{"formula": "unsupported 5-cation-layer (111) slab cleaved from ferroelectric o-ZrO2 (Pca21)", "case": "ε_biaxial = +3%, bare slab, polar axis ∥ [001]", "xc": "r2SCAN+rVV10", "remark": "not checked against measurements", "mean cation Bader charge in cation layer 1 (counted from the polarization's positive face) [e]": 2.64, "mean cation Bader charge in cation layer 2 (counted from the polarization's positive face) [e]": 2.68, "mean cation Bader charge in cation layer 3 (counted from the polarization's positive face) [e]": 2.68, "mean cation Bader charge in cation layer 4 (counted from the polarization's positive face) [e]": 2.68, "mean cation Bader charge in cation layer 5 (counted from the polarization's positive face) [e]": 2.65}
{"formula": "unsupported (101) nanosheet comprising 5 cationic layers of t-HfO2 (P42/nmc)", "case": "indexed using lattice parameters 3.6, 3.6 and 5.2 Å, applied biaxial strain of +3%, nothing adsorbed, symmetry-restricted geometry", "xc": "r2SCAN+rVV10", "remark": "not checked against measurements; keeps its phase only while its symmetry is held", "mean cation Bader charge in cation layer 1 (counted from the surface, mean of both faces) [e]": 2.65, "mean cation Bader charge in cation layer 2 (counted from the surface, mean of both faces) [e]": 2.67, "mean cation Bader charge in cation layer 3 (counted from the surface, mean of both faces) [e]": 2.67}
{"formula": "a free-standing (110) film of 8 cation layers cut from monoclinic (P21/c) Hf0.5Zr0.5O2", "case": "Hf and Zr in alternate planes, at +3% biaxial strain, bare", "xc": "r2SCAN+rVV10", "remark": "not checked against measurements", "mean cation Bader charge in cation layer 1 (counted from the surface, mean of both faces) [e]": 2.59, "mean cation Bader charge in cation layer 2 (counted from the surface, mean of both faces) [e]": 2.65, "mean cation Bader charge in cation layer 3 (counted from the surface, mean of both faces) [e]": 2.66, "mean cation Bader charge in cation layer 4 (counted from the surface, mean of both faces) [e]": 2.66}